Simulation summary

Crystal  System  Functional  Remark  Result
amorphous InGaZnO₄ with a low mass density of 5.53 g cm⁻³  Zn atom (bonded to 4 O; 3.32 Å from the defect) at an O vacancy holding two H (charge 0; as two H on metals; the missing O was bonded to 1 Ga and 2 Zn; nearest metals Zn at 1.7 Å, Ga at 2.2 Å, Zn at 2.6 Å, Zn at 3.3 Å and Ga at 3.7 Å)  r²SCAN  not checked against measurements; a learned potential made the glass; includes a lasting rearrangement of the glass; with the core hole its sign may differ  initial-state ΔBE(Zn 1s) vs. the Zn mean in the defect-free film -0.29 eV; initial-state Zn 1s core-level binding energy shift relative to the same atom in the defect-free structure 0.11 eV
bare Ru(0001)  reaction C3H7O* → C3H6O + H* at a full inhibitor layer of isopropanol (bound by iPrOH → C3H7O* + ½ H2; 3.8 per nm²), 1.57 nm² cell  transition-state theory on optB88-vdW//r²SCAN+rVV10  r2SCAN+rVV10 missed its lab check on layers' densities and losses  kB T² d ln k_des/dT for the gaseous product at 250 °C 0.78 eV; log10 k_des (k_des in s⁻¹) for the gaseous product at 250 °C 9.9
HNMe2 adsorbed on bare α-quartz SiO2(0001), closed by siloxane bridges  non-dissociative adsorption, θ = 0.70 nm⁻²  r²SCAN+rVV10  -  distortion energy of the surface on adsorption 0.00 eV; adsorbate strain energy (distortion/interaction analysis) 0.00 eV; adsorbate-surface interaction energy E_int at the adsorbed geometry -0.31 eV; nonlocal dispersion contribution to the adsorption energy -0.19 eV
H₂O/(2×1)-O/Mo(110) with half a monolayer of threefold-site O  non-dissociative adsorption, θ = 0.89 nm⁻²  vdW-DF2  not checked against measurements  adsorption energy, defined as E(adsorbate/surface) − E(surface) − E(free adsorbate) -0.55 eV
a-HfO₂ with an OH site density of 6.7 sites/nm²  bis(ethylcyclopentadienyl)ruthenium adsorbed on a full inhibitor layer of butanethiol (bound by BuSH + OH* → C4H9S* + H2O; 3.3 per nm²), less one molecule per cell,, 1.19 nm² periodic slab model  r²SCAN+rVV10  not checked against measurements; one patch of a glass that a learned potential made  molecular adsorption energy, E(surface + molecule) − E(surface) − E(molecule) -1.05 eV
silicon  (Ge_Si + v_Si) complex, μ_tot(q = 0) = 0 μB, μ_tot(q = -1) = 1 μB, q = -1 in a metastable atomic configuration  r²SCAN  the spin is unsure; such values missed their lab check  relaxation energy in charge state 0, from the equilibrium geometry of charge state -1 0.13 eV; Huang–Rhys factor on the q = 0 potential energy surface, starting from the q = -1 structure 10; energy of the effective phonon mode at charge 0, 1D configuration coordinate for the 0/-1 transition 13 meV; relaxation energy in charge state -1, from the equilibrium geometry of charge state 0 0.14 eV; Huang–Rhys factor on the q = -1 potential energy surface, starting from the q = 0 structure 10; energy of the effective phonon mode at charge -1, 1D configuration coordinate for the 0/-1 transition 13 meV